Compound & Space group & Method & Enthalpy of formation [eV/atom] \\
\hline
Yb3GaC & Pm-3m & r²SCAN & -0.29 \\